Computed values

Q: What does DFT-HSE06 give for F on C's site next to interstitial N in 4H-SiC [P63mc] (4H polytype, charge +1, spin 1/2, on the hexagonal site of C, about Cs symmetry, nucleus: C with 4 Si at 1.85 to 1.89 Å, 2.64 Å from the atom with the most spin, mean of 2 alike) (remark: a lower, rearranged state exists)?
A: The ¹³C hyperfine tensor eigenvalue with the smallest absolute value is 0.66 MHz, the A(¹³C) principal value (second largest in magnitude) is 1.01 MHz, the largest-magnitude principal value of the ¹³C hyperfine tensor is 8.26 MHz and the core polarisation term of the ¹³C isotropic HFCC is -2.04 MHz.